At the DFT (r2SCAN) level, HfScRu (Pmmm) (m/n superlattice, m = 1, n = 1) shows a mean distance from Sc to its 8 nearest neighbours of 2.979 Å.